r²SCAN + SOC predicts that Rb₄PtSi₂O₇ (space group P1̄) has an electronic band gap at the r2SCAN+SOC level of 2.83 eV. r²SCAN+rVV10 shifted to the HSE06 gap predicts that CsAgHgSe₂ (space group Cmme) has a calculated excess of the optical onset over the energy gap of 0.50 eV, a photon energy at which the direct absorption coefficient reaches 10 μm⁻¹ of 2.80 eV, a coefficient of direct absorption for 589 nm light of 0.00 per μm and an ideal PCE at 0.5 μm absorber thickness (direct transitions only) of 10.8 %.